Crystal, Space group, Method, Calculated smallest direct gap [eV]
Al9O12(NO2)F2, P-1, HSE06, 4.65